Calculated properties

HF2⁻-mediated Si–N bond breaking in the Si(OH)3-NHSiH3 cluster model of silicon nitride in water, 2 additional explicit water molecules, 1 M etchant, associative mechanism
functional: DLPNO-CCSD(T)/CBS//B3LYP-D4 plus ωB97M-V/SMD solvation
remark: this method missed its lab check
Gibbs free energy change from the separated reactants to the product complex at 25 °C: -26.1 kJ/mol